[r²SCAN+rVV10] tetragonal Ni₂Si₂Zr (I4/mmm, #139): N(E) within ~0.4 eV of EF = 0.581 states/eV per atom
[r²SCAN+D3(BJ)-ATM] rhombohedral As₄Ga₄InP (R3m, #160), (112̄0)-oriented surface, d_slab = 6.0 Å: electron affinity (EA) = 4.7 eV
[HSE] LaPd4Ga (Cmmm), Pb substituting for Ga, 1 in 6: N(E) within ~0.4 eV of EF = 0.292 states/eV per atom
[SCAN+rVV10] hexagonal CoHf₃Sb₂Zr₃ (P6̄2m, #189): N(E) within ~0.4 eV of EF = 0.783 states/eV per atom
[r²SCAN+D3(BJ)] trigonal Hf₂SSe₇Ti₂ (P3m1, #156): N(E) within ~0.4 eV of EF = 0.188 states/eV per atom
[HSE] tetragonal CrMnSi₂Y (I4̄m2, #119), Lu_Y, substitution level 1/5: N(E) within ~0.4 eV of EF = 0.267 states/eV per atom, spin polarisation near the Fermi level = 25.49 %, total spin magnetic moment of the cell = 1.233 μ_B, highest spin moment of any atom = 4.020 μ_B
[r²SCAN] monoclinic CaLi₅SnZn₅ (Cm, #8): bulk modulus B = 34 GPa
[SevenNet-l3i5 (machine-learned potential)] hexagonal CuSb₃Ti₅ (P6₃/mcm, #193), Pb_Sb, substitution level 1/12: ΔE_sub = 1.2 eV
[r²SCAN+SOC] orthorhombic InMg₅ (Amm2, #38), (100)-oriented surface, d_slab = 4.8 Å (remark: doubtful: it includes the strain energy of another functional's geometry): specific surface energy = 0.8 J m⁻²
[vdW-DF] tetragonal Al₄CoRh₅ (P4/mmm, #123), (110)-oriented surface, d_slab = 4.2 Å: N(E) within ~0.2 eV of EF = 0.800 states/eV per atom, spin polarisation near the Fermi level = -33.16 %, highest spin moment of any atom = 1.953 μ_B
[DFT-LDA] tetragonal FeZr₃ (P4/mmm, #123), (110)-oriented surface, d_slab = 4.5 Å: electron work function = 4.1 eV
[GGA-PBEsol] orthorhombic CaLa₂Ni₂ (Cmmm, #65), (100)-oriented surface, d_slab = 6.2 Å: specific surface energy = 0.9 J m⁻²